compound, system, functional, remark, "core-level Zn 2p3/2 binding energy (from the vacuum level of the adsorbate-free surface, calibrated to one measured line) [eV]"
bare amorphous InGaZnO4, "surface Zn atom (bonded to 3 O; 1.7 Å below the adsorbate-free surface's top heavy atom) beside intact adsorbed SiMe3(NHSiMe3), coverage 0.86 per nm²", HSE06 ΔSCF on r2SCAN+rVV10 geometries, "its lab check passed, but had no case like this; one small patch, and a learned potential made the glass; its calibration, in a metal, may not carry over; a bond of the surface opens", 1028.18